crystal; space group; system; method; remark; result
orthorhombic LaAuOS; Cmme; neutral La on the Au site (La_Au), 32-atom simulation cell, with respect to the elemental phases; r²SCAN; -; formation energy -1.67 eV
Sr3As2; Immm; (100) surface, 13.7 Å film; r²SCAN; -; work function 3.03 eV
FeSbSe; P21/c; (010) surface, 12.1 Å film; GGA-PBEsol; -; calculated band gap 0.17 eV
tetragonal Sr₂Rh₄Sn₃Sb; P4̄m2; neutral Sb on the Rh site (Sb_Rh) (site 2 of 3), 30-atom simulation cell; r²SCAN; -; density of states within about 0.4 eV of the Fermi level 0.504 states/eV per atom
beta-ZrSi; Cmcm; (100) surface, 5.6 Å film; TM; -; work function 3.95 eV
Ca2Zn3Al; P63/mmc; (10-10) surface, 9.6 Å film; r²SCAN; -; "mean distance to the nearest neighbour 2.813 Å; distance between the film's outermost nuclei 8.416 Å; shortest distance between two atoms 2.625 Å"
tetragonal La₅Ag₄Sn; P4/mmm; -; vdW-DF3-opt1; -; calculated band gap 0.00 eV
tetragonal Ta₅Mo₄Ni; P4/mmm; -; r²SCAN+rVV10; -; volume 16.1 Å³ per atom
InBiO₂; -; (101̄0)-oriented film, ~9 Å thick, indexed on the ordered crystal's axes; v2-sregTM; -; work function 4.25 eV
tetragonal IrRhNi₂(100) surface; I4̄m2; thickness t = 5.4 Å; HISS+SOC; -; work function 5.10 eV
Cu3Au-type MnNi₃(311) surface; -; thickness t = 4.2 Å; GGA-PBEsol; -; "mean distance to the nearest neighbour 2.338 Å; distance between the film's outermost nuclei 3.154 Å; shortest distance between two atoms 2.318 Å"
orthorhombic ScZr₂In₃(100) surface; Cmmm; thickness t = 8.8 Å; vdW-DF-cx; -; density of states within about 0.2 eV of the Fermi level 0.956 states/eV per atom
rhombohedral Pt₆Zn₈Al(0001) surface; R3̄; thickness t = 10.3 Å; GGA-PBEsol; -; surface energy 1.32 J/m²
orthorhombic Nb₂V₃Ru; Cmmm; -; PET-OMAD-S (machine-learned potential); -; volume 14.4 Å³ per atom
trigonal La₂Pt₆Zn(0001) surface; P3̄m1; thickness t = 6.1 Å; PET-MAD-S 1.6 (machine-learned potential); -; surface energy 1.02 J/m²
ScSbSe3; P21/m; -; PET-OMAD-S+D3(BJ) (machine-learned potential); -; "shear modulus (Hill average) 11.94 GPa; Young's modulus (Hill average) 32.27 GPa; Poisson's ratio (Hill average) 0.352"
rhombohedral Rb₂FeSe₂O₆; R3̄m; neutral O self-interstitial (Oᵢ), 44-atom simulation cell; GGA-PBEsol; -; calculated gap between filled and empty levels 0.000 eV
MoN; P31c; As substituting for Mo (site 1 of 2), 1 in 24; GGA-PBEsol; -; density of states within about 0.4 eV of the Fermi level 0.420 states/eV per atom
monoclinic Ga₂AlB₂P₅; Cm; Cd substituting for Ga (Cd_Ga) (site 2 of 2), 1 in every 10 substituted; PET-OMat-S (machine-learned potential); -; substitution energy 1.23 eV
tetragonal VNbO₄(001) surface; I4₁/a; thickness t = 12.6 Å; PBEsol+U; doubtful; magnetic moment 0.20 μB per atom
monoclinic ordered CdS₀.₅Se₀.₁₂₅Te₀.₃₇₅; Cm; Ag substituting for Cd (Ag_Cd) (site 4 of 8), doped with 6.25% silver; r²SCAN; -; "lattice constant a 16.23 Å; lattice constant b 4.278 Å; lattice constant c 15.11 Å; mean distance from the doped site to its 4 nearest neighbours 2.656 Å; change in volume per atom -0.883 %"
VF3; Pm-3m; neutral Cu interstitial, 32-atom cell, F-rich; r²SCAN+D3(BJ); -; formation energy 2.18 eV
TiO2-II; Pbcn; Pb substituting for Ti, 1 in 8; r²SCAN; -; substitution energy 7.53 eV
hexagonal Mg₃Rh₂NiIn₃; P6̄2m; -; SevenNet-l3i5 (machine-learned potential); -; "elastic constant C44 24.45 GPa; Poisson's ratio (Hill average) 0.394; longitudinal speed of sound in a polycrystal 4.139 km/s; transverse speed of sound in a polycrystal 1.729 km/s; elastic Debye temperature 221.6 K"
hexagonal Fe₁₁Co; P6̄m2; -; SevenNet-l3i5 (machine-learned potential); -; formation energy -0.04 eV per atom
hexagonal RhNiP(101̄0) surface; P6̄2m; thickness t = 5.1 Å; r²SCAN; -; density of states within about 0.2 eV of the Fermi level 0.663 states/eV per atom
monoclinic Ag₂GeTe₃; Cc; Nb substituting for Ge (Nb_Ge), 1 in every 6 substituted; MS-B86bl; doubtful: the moment doesn't fit the electron count, so bands are partly filled on this k-mesh; "net spin moment of the cell 0.750 μB; largest spin moment on one atom 0.480 μB"
rhombohedral Sc₄Pt₂PdCu; R3̄m; neutral Pd on the Pt site (Pd_Pt), 32-atom simulation cell; r²SCAN; -; density of states within about 0.4 eV of the Fermi level 0.604 states/eV per atom
monoclinic HfZrTaSe₆; Cm; -; r²SCAN+D3(BJ); -; density of states within about 0.4 eV of the Fermi level 0.338 states/eV per atom
wurtzite gallium(III) nitride; -; Re substituting for Ga (Re_Ga), 1 in every 18 substituted; r²SCAN+rVV10; -; substitution energy 5.37 eV
orthorhombic La₃Ni₂Ge₂(100) surface; Immm; thickness t = 6.4 Å; r²SCAN; -; work function 2.94 eV
cubic Ti₂Rh₆B; Fm3̄m; -; PET-OMat-S (machine-learned potential); -; formation energy -0.69 eV per atom